Calculated properties

| compound | symmetry | system | theory | remark | substitution energy [eV] |
|---|---|---|---|---|---|
| SrCaH2B5O10Cl | P1 | Si substituting for B (site 5 of 5), 1 in 10 | r2SCAN+D4 | doubtful: it includes the strain energy of another functional's geometry | 2.85 |
| hexagonal pentaniobium trisilicide | P63/mcm | substitutional platinum on the silicon site, 1/12 substitution | r2SCAN | - | 0.56 |
| trigonal ZnAg6Ca2 | P-3m1 | substitutional copper on the silver site, 1/18 substitution | PET-OMat-S (machine-learned potential) | - | 0.28 |
| ScVO4 | C2/c | Bi substituting for V, 1 in 4 | HSE06 | doubtful: two programs disagree under PBEsol | 6.79 |
| In4NAs3 | P-4m2 | Si substituting for N, 1 in 4 | r2SCAN | - | 0.07 |
| hexagonal Pd3Fe | P63/mmc | substitutional chromium on the iron site, 1/6 substitution | PBEsol | - | 0.35 |
| IrN2 | P21/c | Sr substituting for Ir, 1 in 12 | LDA | doubtful: it includes the strain energy of another functional's geometry | 1.33 |
| KTlTe2 | I4/mcm | Sn substituting for Tl, 1 in 8 | r2SCAN+rVV10 | doubtful | -0.30 |
| orthorhombic Al3Nb4 | Cmmm | substitutional tin on the aluminum site, 1/12 substitution | PET-OMAD-S (machine-learned potential) | - | 0.91 |
| Cr3Si-type NiV3 | - | substitutional lead on the vanadium site, 1/24 substitution | PET-MAD-S 1.6 (machine-learned potential) | - | 1.77 |
| RbAmCO5 | P63/mmc | Hf substituting for Am, 1 in 6 | PBEsol | - | 1.01 |
| A15 PdV3 | Pm-3n | substitutional arsenic on the vanadium site, 1/24 substitution | SevenNet-0 (machine-learned potential) | - | -0.55 |
| delta′-NbN | P63/mmc | Se substituting for N, 1 in 18 | HSE06 | - | 5.75 |
| cubic tantalum(II) oxide | Pm-3m | substitutional antimony on the tantalum site, 1/12 substitution | r2SCAN | doubtful | 4.31 |
| SrV3O7 | Pmmn | P substituting for O (2-fold site), 1 in 28 | PBEsol | - | 4.86 |
| La2CuO4 | Cmce | Sr substituting for La, 1 in 8 | PET-OMat-S (machine-learned potential) | - | 2.22 |